Q: What does PBEsol give for a neutral H interstitial defect (H_{i}) in Cr2MnSe4 in P-1 (periodic cell with 28 atoms)?
A: The total magnetic moment per cell is 1 μ_B and the largest on-site spin moment is 3.874 μ_B.

Q: What does HSE06 give for a P substitutional on Se (P_{Se}) in La2AsSe in P4/mmm (1 out of 8) (remark: doubtful: it includes the strain energy of another functional's geometry)?
A: The substitutional energy is 0.7 eV.